Crystal	Case	Functional	Mean-field Curie temperature by linear response [K]	Curie-Weiss temperature by linear response [K]	Magnon bandwidth by linear response [meV]	Spin-wave stiffness by linear response [meV Å²]
D019 Fe3Ga	transition: Curie	r2SCAN linear response	1736	1736	522	366